1. the reaction RuO(OH)* + H* → RuO* + H2O* on Ru(10-15): rev-vdW-DF2 (remark: this method puts whole depositions too far uphill) reaction energy with each species adsorbed separately 0.37 eV
2. surface reaction BCl* + H* → HCl* + B* on the Mo(110) surface: rev-vdW-DF2 (remark: not checked against measurements) reaction energy with each species adsorbed separately 1.78 eV